Calculations on Sn2OIF (Ccc2) with r2SCAN with the gap of HSE06, with independent particles yield an extinction coefficient κ of the film at a wavelength of 248 nm of 1.77 and a film n at 248 nm of 2.77.
Calculations on Tl2Pb2Te3 (R-3m) (start: HSE06) with G0W0@HSE06 with spin-orbit coupling yield a G0W0 class margin of 0.36 eV and an E_inv (G0W0, negative for inverted bands) of 0.36 eV.
Calculations on Hf3Zr2C2 (P3m1) with DFT-r2SCAN yield a theoretical density of 10.14 g/cm^3, an energy relative to competing phases of 36 meV atom⁻¹, a cohesion energy of 7.19 eV per atom and a DOS at the Fermi level of 0.48 per eV per atom.
With DFT-r2SCAN, we obtain for Hf3Ti4GeO16 (P2/c) a B0 of 179 GPa.
Calculations on ScIr(BO3)2 (R-3) with r2SCAN, Reuss's bound at 300 K yield a bulk modulus (Reuss bound) at 300 K calculated with r²SCAN of 187.6 GPa.
With phonons at Γ and the response to a field (r2SCAN+rVV10), we obtain for BiTeI (R-3m) (temperature: 600, bands: hse06, carriers: electrons, doping: 19) an ε_static as supplied to AMSET of 24.1 and an effective polar optical phonon energy ħω_po of 15 meV.
With r2SCAN+U, we obtain for Bi5V3O15 (P1) a theoretical density of 7.14 g/cm^3 and an energy relative to competing phases of 37 meV atom⁻¹.
With DFT-HSE06, we obtain for In2Se3 (P63mc) (carriers: both) a HSE06 electron effective mass along the lightest direction of 0.28 m_e, a largest principal electron effective mass (HSE06) of 0.93 m_e, an assured electron density-of-states effective mass (HSE06) of 1.41 m_e, a HSE06 Fermi surface complexity factor for electrons of 7.5, an assured Fermi surface complexity factor for electrons from HSE06 of 7.5 and a smallest HSE06-calculated vertical energy difference between the electron band and the next band near the CB edge of 0.00 eV.
With Meep, on r2SCAN+U with the gap of HSE06, we obtain for Ti2V2O9 (C2/c) an extinction ratio of the wire-grid polariser at a wavelength of 248 nm of 49.3 dB and an optical transmission through the wire-grid polarizer (WGP) at 248 nm of 40 %.
Calculations on InMoO3 (R3c) with r2SCAN+U (remark: the magnetic order is undecided) yield a lowest energy among non-FM spin configurations, referenced to FM of 0.0 meV per magnetic atom.
Calculations on the (110) surface plane of Ba3MgTe2S3 (Imm2) with r2SCAN+rVV10 yield a γ_surf of 0.55 J m-2.
With DFT-r2SCAN, we obtain for ScMgB4 (P6/mmm) a shear modulus G of 146 GPa and a Young's modulus E of 340 GPa.
Calculations on ordered Cu2Cd0.5Zn0.5O4 (I-4) with DFT-r2SCAN yield a net spin moment of 0.00 μ_B/atom.
With DFT-r2SCAN, we obtain for NaTiO(PO4) (Pnma) a net spin moment of 0.00 μ_B/atom.
Calculations on the (210) surface plane of CdAs4 (P41212) with r2SCAN+rVV10 (remark: perhaps lowered by a distortion) yield a γ_surf of 0.71 J m-2.
Calculations on Ru3OsSi4 (R3) with DFT-r2SCAN yield a theoretical density of 9.58 g/cm^3, an energy relative to competing phases of -2 meV atom⁻¹ and a cohesion energy of 6.30 eV per atom.
With DFT-r2SCAN, we obtain for Ti2VC3 (Immm) a net spin moment of 0.00 μ_B/atom.
With DFT-r2SCAN, we obtain for the (110) surface plane of Ba2HgTaO6 (Fm-3m) a γ_surf of 0.84 J m-2.
Calculations on FeAuO2 (P41212) with PBEsol+DMFT at 600 K with no U on the anions yield an optical absorption edge of the insulator at α = 5 μm⁻¹ from dynamical mean-field theory of 2.8 eV, an α(633 nm) from DMFT of 0.0 per μm, a R(633 nm) from DMFT of 17 %, a paramagnetic-phase gap from DMFT optics of 2.0 eV and a solar absorptance αs of the 200 nm insulating film (DMFT) of 21 %.
Calculations on ScInTe3 (Cmc21) with r2SCAN+rVV10 yield a V/N of 33.0 A^3/atom.
Calculations on ZnBe2Se3 (Imm2) with DD-RSH-CAM with spin-orbit coupling yield a calculated VBM–CBM gap of 3.73 eV.
Calculations on PbSn2GeTe4 (Cm) with r2SCAN+rVV10 yield a V/N of 31.4 A^3/atom.
Calculations on Ti2VAl5B16 (P6/mmm) with DFT-r2SCAN yield an ω_log of 47.0 meV, an intrinsic London penetration depth calculated with r²SCAN of 49 nm, an intrinsic coherence length ξ0 from r²SCAN of 3353 nm and a λep⟨(ħω)²⟩ with the r²SCAN functional of 1155 meV².
Calculations on the (01-18) surface plane of Mn2Co4InSn (R-3m) with DFT-r2SCAN yield a work function Φ of 4.54 eV.